Relaxed structures from a DFT study of amorphous Ni30Al45C25; melt-quenched

They can include metastable forms, forms that only their symmetry keeps from distorting, and reference structures, such as a clean host or a free molecule. Many lattices were held, and may come from another functional. Learned potentials proposed many of the starting structures, and made any amorphous part.

A cell of the glass (63 Al, 35 C and 42 Ni atoms), relaxed in PBEsol with its volume free:
140
Lattice="11.8644 0 0 0 11.8644 0 0 0 11.8644" pbc="T T T"
Ni 1.537 8.516 0.248
Ni 9.678 1.575 0.352
C 10.723 11.826 0.428
Ni 4.676 5.775 0.742
C 10.643 10.439 0.654
Ni 0.696 11.033 0.745
C 4.937 0.783 0.799
Ni 2.045 2.788 0.792
C 0.989 4.369 0.812
Al 6.814 9.08 0.843
Al 3.794 8.013 0.947
Al 7.285 6.404 1.147
Ni 6.769 11.7 1.148
Al 2.914 0.615 1.302
Al 10.143 3.676 1.291
Ni 11.154 8.79 1.494
Al 0.078 1.442 1.586
C 5.595 1.581 1.647
Al 4.693 10.512 1.597
Al 8.98 11.21 1.555
Al 10.205 6.511 1.66
Al 7.942 2.417 2.012
Al 2.732 4.957 1.953
Al 2.169 9.811 2.134
Ni 0.211 5.017 2.331
Al 5.124 4.237 2.521
Al 1.324 7.279 2.455
C 7.125 8.072 2.482
C 5.947 2.451 2.607
C 8.65 4.212 2.65
C 8.57 5.651 2.571
Al 5.263 6.873 2.762
Ni 9.925 1.294 3.022
C 6.123 11.077 2.991
Ni 1.594 0.039 3.097
Al 2.678 2.487 3.104
C 10.354 8.01 3.19
Al 11.414 10.659 3.245
Ni 3.642 8.435 3.537
C 11.603 8.438 3.514
C 9.42 10.922 3.569
Al 7.808 0.286 3.724
Al 8.639 8.963 3.692
Al 5.999 9.151 3.727
Ni 7.438 6.6 3.905
Al 10.077 3.491 3.974
C 5.697 11.847 4.043
C 5.718 5.367 4.104
Ni 3.6 5.578 4.136
C 11.292 5.061 4.165
Al 0.158 1.487 4.296
Al 7.327 4.054 4.318
Al 9.791 6.425 4.345
Ni 1.277 9.021 4.258
Al 1.38 4.736 4.418
Al 3.134 10.621 4.46
Ni 6.029 1.773 4.561
C 1.63 2.7 4.762
Ni 2.862 1.086 5.072
Ni 8.588 2.015 5.199
Ni 5.248 7.031 5.22
Ni 0.84 11.176 5.38
Al 9.85 11.739 5.436
Al 2.648 7.357 5.53
Ni 3.134 3.511 5.59
Ni 4.943 11.622 5.702
Ni 7.288 8.323 5.801
Al 11.498 8.485 5.9
Al 5.21 4.73 6.012
C 11.599 0.743 6.094
Al 4.968 9.244 6.082
Al 11.22 5.17 6.194
Al 7.875 5.894 6.278
Al 7.043 0.846 6.597
Al 4.619 2.034 6.617
Al 1.312 1.985 6.711
Al 10.55 2.304 6.658
Ni 7.206 3.46 6.698
Ni 9.955 7.044 6.923
Ni 1.646 9.289 6.851
C 6.986 9.725 7.038
C 6.19 10.845 7.021
Al 2.864 11.329 6.996
C 8.606 2.172 7.202
Al 1.903 4.752 7.216
C 9.563 10.991 7.25
C 3.769 3.803 7.347
Ni 0.875 6.855 7.361
C 3.326 9.116 7.462
Al 8.941 9.128 7.506
Al 11.609 11.209 7.542
Al 5.538 6.998 7.601
Ni 11.756 3.747 8.04
Ni 5.144 0.205 8.131
C 4.456 8.706 8.068
C 8.366 1.186 8.228
Al 9.144 4.035 8.216
C 8.967 11.746 8.315
C 2.251 6.405 8.515
Al 6.317 4.461 8.685
Ni 3.785 5.125 8.658
Ni 8.26 6.315 8.651
Al 0.239 8.686 8.721
Ni 4.391 2.829 8.942
Al 11.04 5.916 8.949
Ni 0.51 1.599 9.012
Al 6.065 9.626 8.997
Al 2.937 0.834 9.096
Ni 6.799 1.964 9.102
C 6.489 6.526 9.298
Ni 9.864 8.054 9.459
Ni 1.101 11.082 9.529
C 3.031 6.661 9.593
Al 3.062 8.653 9.601
C 5.07 1.275 9.687
C 8.967 11.147 9.658
Al 2.013 3.412 9.763
C 9.382 9.818 9.932
Al 10.749 0.302 10.19
Al 10.874 3.146 10.247
C 1.345 9.306 10.314
Al 4.914 6.871 10.512
Ni 7.267 7.807 10.589
Al 7.967 0.716 10.829
Ni 11.308 9.692 10.812
Ni 7.555 10.243 10.821
Al 8.122 3.333 10.892
Ni 6.844 5.348 10.875
Al 9.139 5.991 10.914
Al 5.443 11.606 10.867
Al 1.375 1.082 11.129
Al 4.741 3.999 11.089
Ni 3.873 1.691 11.164
Ni 4.986 9.343 11.181
C 1.313 4.469 11.34
Al 11.544 7.365 11.267
Al 2.783 10.52 11.3
Al 2.29 6.262 11.428
Ni 11.26 5.098 11.679
Al 9.27 8.752 11.765

A cell of the glass (63 Al, 35 C and 42 Ni atoms), relaxed in PBEsol with its volume free:
140
Lattice="11.9157 0 0 0 11.9157 0 0 0 11.9157" pbc="T T T"
Ni 2.827 4.212 0.209
Al 0.128 4.873 0.217
Ni 9.195 8.633 0.505
C 10.82 9.859 0.643
Ni 3.079 11.371 0.599
Ni 6.843 2.553 0.745
Al 11.378 7.342 0.72
Al 4.271 6.117 0.804
C 11.568 3.101 0.882
C 0.609 2.029 0.985
Ni 1.786 6.508 1.047
Al 9.371 11.19 0.959
Al 2.573 1.865 1.199
Al 5.223 0.46 1.43
C 10.324 2.632 1.418
Al 4.706 3.411 1.447
Al 2.336 8.809 1.442
Ni 7.058 10.557 1.438
C 11.9 0.933 1.648
Al 8.69 3.696 1.719
Ni 6.521 5.183 1.736
Al 8.703 6.584 1.687
Ni 4.651 9.596 1.734
C 11.453 9.489 1.775
Al 6.09 7.739 1.921
Al 1.038 11.277 1.871
C 10.593 1.32 1.962
C 0.223 5.923 2.185
Al 7.662 0.854 2.339
Al 2.025 4.654 2.482
C 9.598 0.51 2.638
Ni 10.499 8.176 2.735
Ni 3.745 7.433 2.785
Al 8.414 9.181 2.825
Al 3.433 11.139 3.116
Ni 0.671 9.379 3.173
Ni 4.074 1.66 3.254
Al 6.592 3.145 3.45
Ni 8.307 5.093 3.491
Al 10.684 5.78 3.536
C 2.507 2.41 3.582
Al 5.103 5.461 3.635
Al 1.32 7.06 3.562
Al 6.214 10.396 3.697
C 3.033 5.871 3.847
C 1.543 11.16 3.838
C 9.898 0.015 3.941
C 1.514 3.224 3.9
C 9.505 3.883 4.037
Ni 4.253 9.274 4.386
Ni 9.01 7.387 4.46
C 10.093 2.925 4.694
C 7.604 9.003 4.661
Al 11.707 11.5 4.767
Al 2.228 0.771 4.983
Al 7.124 0.783 4.997
Al 11.272 8.381 5.001
Ni 4.819 11.832 5.04
C 8.975 11.888 5.005
Al 1.758 9.73 5.208
Al 2.251 4.715 5.251
Al 3.915 7.002 5.272
Al 0.108 3.087 5.352
Al 4.818 2.323 5.459
C 6.779 2.74 5.489
C 5.555 5.983 5.505
C 0.602 6.46 5.522
Al 6.886 7.321 5.572
Al 8.485 3.689 5.858
C 0.321 5.04 5.92
Al 10.031 1.373 6.045
C 3.192 8.649 5.983
C 7.83 9.371 5.98
Ni 10.64 6.235 6.068
C 8.705 6.615 6.287
C 3.536 3.787 6.398
Al 9.432 10.57 6.471
Ni 0.431 1.1 6.725
Ni 11.776 10.025 6.683
Al 3.932 10.316 6.711
C 9.011 5.358 6.869
Al 1.592 7.718 6.966
Ni 6.224 9.49 6.991
Ni 3.268 0.772 7.084
Al 4.946 5.074 7.124
Al 5.783 0.009 7.217
C 3.622 2.686 7.186
C 9.015 2.336 7.501
Ni 8.293 8.202 7.479
Al 6.959 2.386 7.568
Ni 4.259 8.044 7.637
Al 10.723 8.17 7.63
Al 0.288 5.016 7.939
Al 1.511 11.166 7.936
Al 7.425 6.16 8.264
Ni 8.973 0.555 8.382
Al 10.893 2.302 8.446
Ni 2.761 6.118 8.446
Ni 4.78 2.077 8.502
Al 1.808 2.209 8.462
Ni 9.886 6.172 8.545
Al 8.836 4.002 8.571
Al 7.726 10.4 8.701
Ni 10.107 10.322 8.754
Ni 0.555 9.08 8.854
Ni 6.263 4.316 8.985
Al 5.154 9.794 9.19
Al 2.756 8.521 9.332
Ni 6.723 8.122 9.36
Al 3.793 0.135 9.466
Ni 6.216 0.218 9.482
Ni 11.784 0.277 9.478
Al 4.94 6.429 9.581
Al 3.783 3.865 9.839
Ni 1.41 4.337 9.831
Al 9.149 8.164 9.901
C 9.935 11.783 9.946
Ni 10.673 4.2 10.04
Al 11.722 6.721 9.978
C 1.63 0.781 10.116
Al 6.264 2.457 10.344
Ni 1.751 10.721 10.408
Al 11.337 10.003 10.693
Al 2.443 6.203 10.767
Al 0.619 2.445 10.886
C 9.43 0.367 11.134
C 2.579 0.669 11.141
Al 7.986 4.381 11.069
Ni 1.225 8.275 11.158
Ni 9.616 6.219 11.312
C 2.71 9.377 11.338
Al 7.222 9.456 11.299
Ni 4.252 1.668 11.385
Al 9.656 2.341 11.365
Ni 5.573 4.588 11.388
Al 7.043 6.706 11.411
Ni 5.176 8.256 11.383
Ni 5.302 10.871 11.39
Al 7.371 0.4 11.532
C 3.949 9.621 11.89
